Computed values

Compound  Space group  System  Method  Remark  Result
CoPt2Cu4  Immm  -  r2SCAN  -  density of states within about 0.4 eV of the Fermi energy 0.485 states/eV per atom; spin polarization near EF -28.04 %; largest local magnetic moment (spin contribution) 2.071 μB
cubic MgIn₇  Fm3̄m, cubic  Mgᵢ (q = 0), supercell of 32 atoms  PBEsol  doubtful  density of states within about 0.4 eV of the Fermi energy 0.468 states/eV per atom
trigonal Pt₃TeSSe₄  P3m1, trigonal  -  r2SCAN+rVV10  -  density of states within about 0.4 eV of the Fermi energy 0.230 states/eV per atom
orthorhombic CaAuAl₂  Cmcm, orthorhombic  In(Al), 1 out of 16  r2SCAN  -  density of states within about 0.4 eV of the Fermi energy 0.298 states/eV per atom
tetragonal TiIrAl₅  P4/mmm, tetragonal  -  LDA  -  density of states within about 0.4 eV of the Fermi energy 0.450 states/eV per atom
tetragonal TaNi₉Sb₂  P4/mmm, tetragonal  -  r2SCAN  -  density of states within about 0.4 eV of the Fermi energy 0.637 states/eV per atom
tetragonal Sc₃AuIn₂  P4/mmm, tetragonal  Zn(In), 1 out of 8  r2SCAN+SOC  -  density of states within about 0.4 eV of the Fermi energy 0.739 states/eV per atom
hexagonal YCu₂Zn₃  P6/mmm, hexagonal  Cd(Cu), 1 out of 12  r2SCAN+SOC  -  density of states within about 0.4 eV of the Fermi energy 0.421 states/eV per atom
monoclinic Ti₇FeIn₄N₄  C2/m, monoclinic  small pair separation  r2SCAN  -  density of states within about 0.4 eV of the Fermi energy 0.506 states/eV per atom; spin polarization near EF -4.86 %; net spin magnetic moment per cell 6.42 μB; largest local magnetic moment (spin contribution) 2.975 μB
cubic Ba₂ScIrO₆  Fm3̄m, cubic  Baᵢ (q = 0), supercell of 30 atoms  HSE06  -  density of states within about 0.4 eV of the Fermi energy 0.057 states/eV per atom; spin polarization near EF -63.15 %; net spin magnetic moment per cell 4 μB; largest local magnetic moment (spin contribution) 0.972 μB
monoclinic Zr₂PdGe₂  C2/m, monoclinic  V(Zr) (q = 0) (15-fold site), supercell of 30 atoms  HSE06  -  density of states within about 0.4 eV of the Fermi energy 0.384 states/eV per atom
rhombohedral Ca₃LaAl₈  R3m, rhombohedral  -  rev-vdW-DF2  -  density of states within about 0.4 eV of the Fermi energy 0.533 states/eV per atom
tetragonal Hf₅In  P4/mmm, tetragonal  Zr(Hf) (site 3 of 3), 1 out of 20  optB88-vdW  -  density of states within about 0.4 eV of the Fermi energy 1.103 states/eV per atom
orthorhombic PtNi₅Al₆  Pmmm, orthorhombic  Pt(Al) (q = 0) (next to 6 Al and 8 Ni), supercell of 24 atoms  HSE06  -  density of states within about 0.4 eV of the Fermi energy 0.336 states/eV per atom
rhombohedral Pd₂Zn₃  R3̄m, rhombohedral  -  r2SCAN  doubtful  density of states within about 0.4 eV of the Fermi energy 0.208 states/eV per atom
MgPd7As2Te2  I4/mmm  -  PBEsol  -  density of states within about 0.4 eV of the Fermi energy 0.405 states/eV per atom
orthorhombic Mn₂Co₅Ni  Cmmm, orthorhombic  Zn(Mn), 1 out of 8  PBEsol  doubtful  density of states within about 0.4 eV of the Fermi energy 1.328 states/eV per atom; spin polarization near EF 45.11 %; net spin magnetic moment per cell 0.712 μB; largest local magnetic moment (spin contribution) 2.563 μB
Ta3WS7Se  Cm  Br substituting for S (site 2 of 7), 1 in 21  r2SCAN  -  density of states within about 0.4 eV of the Fermi energy 0.467 states/eV per atom
monoclinic Hf₈CN₅  Cm, monoclinic  Oᵢ (q = 0), supercell of 28 atoms  PBEsol  -  density of states within about 0.4 eV of the Fermi energy 0.401 states/eV per atom
Ti3NbPt12  P4/mmm  -  PBEsol  -  density of states within about 0.4 eV of the Fermi energy 0.988 states/eV per atom
Ca2Mg3Y  P4/mmm  -  r2SCAN+SOC  -  density of states within about 0.4 eV of the Fermi energy 0.864 states/eV per atom
MgAg2Zn  P4/mmm  -  HSE06  -  density of states within about 0.4 eV of the Fermi energy 0.239 states/eV per atom
W4Ge3Si5  Amm2  -  PBEsol  -  density of states within about 0.4 eV of the Fermi energy 0.184 states/eV per atom
La2Rh4AuAs3  P-4m2  neutral La-on-Rh antisite (site 2 of 3), 30-atom cell  r2SCAN+SOC  doubtful: the average over energy may be far from the value at the Fermi level itself, and can even change the other way  density of states within about 0.4 eV of the Fermi energy 0.490 states/eV per atom